formula; symmetry; functional; result
C20H20Cu5N6O14; P-1; r²SCAN+rVV10; "⟨V_Bader⟩(Cu) 10.6 Å3; ⟨V_Bader⟩(C) 9.1 Å3; ⟨V_Bader⟩(O) 15.5 Å3; ⟨V_Bader⟩(N) 10.6 Å3; ⟨V_Bader⟩(H) 4.7 Å3"
orthorhombic intermetallic LaMg2Ir; Cmcm; r2SCAN; "⟨V_Bader⟩(La) 25.5 Å3; ⟨V_Bader⟩(Mg) 11.4 Å3; ⟨V_Bader⟩(Ir) 43.6 Å3"
orthorhombic bismuth zinc titanate; Amm2; r2SCAN; "⟨V_Bader⟩(Bi) 20.1 Å3; ⟨V_Bader⟩(Zn) 9.3 Å3; ⟨V_Bader⟩(Ti) 7.7 Å3; ⟨V_Bader⟩(O) 13.6 Å3"
orthorhombic strontium magnesium zinc fluoride SrMg2ZnF8; Cmmm; r2SCAN; "⟨V_Bader⟩(Sr) 16.1 Å3; ⟨V_Bader⟩(Mg) 4.8 Å3; ⟨V_Bader⟩(Zn) 8.7 Å3; ⟨V_Bader⟩(F) 15.1 Å3"
monoclinic Sc6GeTe3S2; C2/m; r2SCAN; "⟨V_Bader⟩(Sc) 11.8 Å3; ⟨V_Bader⟩(Ge) 31.1 Å3; ⟨V_Bader⟩(Te) 36.2 Å3; ⟨V_Bader⟩(S) 26.7 Å3"
TiMoGe; Pmmn; r2SCAN; "⟨V_Bader⟩(Ti) 11.2 Å3; ⟨V_Bader⟩(Mo) 15.9 Å3; ⟨V_Bader⟩(Ge) 20.4 Å3"
TlAgSeO4; I-4; r2SCAN; "⟨V_Bader⟩(Tl) 28.6 Å3; ⟨V_Bader⟩(Ag) 20.4 Å3; ⟨V_Bader⟩(Se) 8.5 Å3; ⟨V_Bader⟩(O) 16.8 Å3"
hexagonal calcium silver indium silicide Ca3AgIn3Si2; P-62m; r2SCAN; "⟨V_Bader⟩(Ca) 14.4 Å3; ⟨V_Bader⟩(Ag) 25.6 Å3; ⟨V_Bader⟩(In) 26.0 Å3; ⟨V_Bader⟩(Si) 31.2 Å3"
monoclinic lithium tin sulfide Li2SnS3; C2/c; r2SCAN; "⟨V_Bader⟩(Li) 3.8 Å3; ⟨V_Bader⟩(Sn) 14.1 Å3; ⟨V_Bader⟩(S) 29.3 Å3"
tetragonal intermetallic Ca2IrPt3Al4; P-4m2; r2SCAN; "⟨V_Bader⟩(Ca) 13.3 Å3; ⟨V_Bader⟩(Ir) 28.1 Å3; ⟨V_Bader⟩(Pt) 33.8 Å3; ⟨V_Bader⟩(Al) 7.0 Å3"
rhombohedral palladium gold antimonide Pd3AuSb8; R-3; r2SCAN; "⟨V_Bader⟩(Pd) 19.9 Å3; ⟨V_Bader⟩(Au) 23.7 Å3; ⟨V_Bader⟩(Sb) 25.0 Å3"
tetragonal intermetallic BaNi2InSn; P4/nmm; r2SCAN; "⟨V_Bader⟩(Ba) 25.5 Å3; ⟨V_Bader⟩(Ni) 18.5 Å3; ⟨V_Bader⟩(In) 23.6 Å3; ⟨V_Bader⟩(Sn) 25.2 Å3"
monoclinic calcium magnesium iodide CaMg2I6; C2/m; r²SCAN+rVV10; "⟨V_Bader⟩(Ca) 14.1 Å3; ⟨V_Bader⟩(Mg) 6.6 Å3; ⟨V_Bader⟩(I) 49.8 Å3"
orthorhombic intermetallic Nb5W; Cmmm; r2SCAN; "⟨V_Bader⟩(Nb) 16.9 Å3; ⟨V_Bader⟩(W) 20.7 Å3"
tetragonal intermetallic La4ZrSn3; I4/mcm; r2SCAN; "⟨V_Bader⟩(La) 26.1 Å3; ⟨V_Bader⟩(Zr) 22.5 Å3; ⟨V_Bader⟩(Sn) 38.4 Å3"
monoclinic intermetallic Sr2PtAu2; C2/m; r2SCAN; "⟨V_Bader⟩(Sr) 19.7 Å3; ⟨V_Bader⟩(Pt) 29.6 Å3; ⟨V_Bader⟩(Au) 32.2 Å3"
monoclinic C10H10BrF6N2P; P21/c; r²SCAN+rVV10; "⟨V_Bader⟩(C) 10.8 Å3; ⟨V_Bader⟩(H) 5.9 Å3; ⟨V_Bader⟩(P) 2.1 Å3; ⟨V_Bader⟩(N) 12.4 Å3; ⟨V_Bader⟩(Br) 32.0 Å3; ⟨V_Bader⟩(F) 14.7 Å3"
trigonal gold niobium telluride AuNb2Te4; P3m1; r²SCAN+rVV10; "⟨V_Bader⟩(Au) 25.4 Å3; ⟨V_Bader⟩(Nb) 16.2 Å3; ⟨V_Bader⟩(Te) 30.9 Å3"
triclinic C30H28N2S16; P-1; r²SCAN+rVV10; "⟨V_Bader⟩(C) 10.1 Å3; ⟨V_Bader⟩(H) 6.6 Å3; ⟨V_Bader⟩(N) 16.6 Å3; ⟨V_Bader⟩(S) 24.7 Å3"
tetragonal intermetallic Ni2Rh9Ir; P4/mmm; r2SCAN; "⟨V_Bader⟩(Ni) 10.4 Å3; ⟨V_Bader⟩(Rh) 13.8 Å3; ⟨V_Bader⟩(Ir) 15.0 Å3"
beta-copper(II) orthovanadate; -; r2SCAN; "⟨V_Bader⟩(Cu) 9.5 Å3; ⟨V_Bader⟩(V) 7.5 Å3; ⟨V_Bader⟩(O) 13.2 Å3"
tetragonal lutetium platinum silicide LuPt2Si2; P4/nmm; r2SCAN; "⟨V_Bader⟩(Lu) 14.3 Å3; ⟨V_Bader⟩(Pt) 23.6 Å3; ⟨V_Bader⟩(Si) 11.1 Å3"
triclinic C17H15BrN2O3; P-1; r²SCAN+rVV10; "⟨V_Bader⟩(C) 9.6 Å3; ⟨V_Bader⟩(H) 6.2 Å3; ⟨V_Bader⟩(O) 15.7 Å3; ⟨V_Bader⟩(N) 12.1 Å3; ⟨V_Bader⟩(Br) 38.5 Å3"
Cu2UI8; C2/m; r²SCAN+rVV10; "⟨V_Bader⟩(Cu) 15.8 Å3; ⟨V_Bader⟩(U) 21.8 Å3; ⟨V_Bader⟩(I) 46.4 Å3"
monoclinic intermetallic La5Pd5Zn2; C2/m; r2SCAN; "⟨V_Bader⟩(La) 23.4 Å3; ⟨V_Bader⟩(Pd) 27.2 Å3; ⟨V_Bader⟩(Zn) 18.6 Å3"
monoclinic sodium manganese neptunium chloride Na2MnNpCl8; P2/m; r²SCAN+U; "⟨V_Bader⟩(Na) 9.4 Å3; ⟨V_Bader⟩(Mn) 12.2 Å3; ⟨V_Bader⟩(Np) 18.5 Å3; ⟨V_Bader⟩(Cl) 33.6 Å3"
C8H24FeN2Se10Sn4; I-4; r²SCAN+rVV10; "⟨V_Bader⟩(N) 7.3 Å3; ⟨V_Bader⟩(H) 6.3 Å3; ⟨V_Bader⟩(Fe) 14.5 Å3; ⟨V_Bader⟩(Sn) 21.2 Å3; ⟨V_Bader⟩(C) 9.3 Å3; ⟨V_Bader⟩(Se) 39.6 Å3"
MgAu4; Imma; r2SCAN; "⟨V_Bader⟩(Mg) 5.7 Å3; ⟨V_Bader⟩(Au) 20.7 Å3"
orthorhombic intermetallic YNbNi2Sn2; Pmn21; r2SCAN; "⟨V_Bader⟩(Y) 15.3 Å3; ⟨V_Bader⟩(Nb) 16.3 Å3; ⟨V_Bader⟩(Ni) 17.2 Å3; ⟨V_Bader⟩(Sn) 25.3 Å3"
monoclinic intermetallic Pd2Cu2Au; C2/m; r2SCAN; "⟨V_Bader⟩(Pd) 15.4 Å3; ⟨V_Bader⟩(Cu) 11.2 Å3; ⟨V_Bader⟩(Au) 17.6 Å3"
orthorhombic intermetallic FeRh4Ir; Pmmm; r2SCAN; "⟨V_Bader⟩(Fe) 10.3 Å3; ⟨V_Bader⟩(Rh) 14.1 Å3; ⟨V_Bader⟩(Ir) 15.1 Å3"
Rb5CuAs2; P63/mmc; r²SCAN+rVV10; "⟨V_Bader⟩(Rb) 32.3 Å3; ⟨V_Bader⟩(Cu) 26.5 Å3; ⟨V_Bader⟩(As) 51.0 Å3"